Calculated properties

Q: What does DFT (LDA) give for monoclinic SnNbTeS₂Se [Cm]?
A: The density of states N(E) averaged over approximately EF ± 0.4 eV is 0.415 states/eV per atom.

Task: estimate the DFT-PBEsol result for Ti2SiCrC4 [P3m1].
Answer: formation energy 0.05 eV/atom